Simulation summary

- PbPt3S4Se4 (P2/m): rVV10 average nearest-neighbor distance at the 6-coordinate Pb site 2.806 Å